Computed values

Calculations on the reaction S-S + HCl → S-Cl + H-S of one molecule with one S-S bond in GeS2 with an amorphous structure (lowest obtained in a survey of bonds of the same type) with r²SCAN on r²SCAN+rVV10 geometries (remark: barely checked against measurements; a learned potential made the glass; probably about 0.2 eV too low, to judge by coupled cluster on molecules; the molecule may have easier ways to react; a higher saddle may lie on the way) yield a TS energy (relative to the isolated molecule and bare glass) of 1.34 eV.
With r²SCAN+rVV10, we obtain for the etch step (*Si)3SiF + NF3(g) → (*Si)2SiF2 + *Si(NF2) (NF3 breaking the Si-Si back bond) on Si(111) whose top-layer Si atoms each carry one F (surface area of 1.15 nm² per cell) (remark: this method missed its lab check on barriers; a lower path may exist; a structure isn't fully relaxed; the path was followed in a higher electronic state; the saddle covers only part of the step) an E_TS − E_separated reactants of 0.43 eV.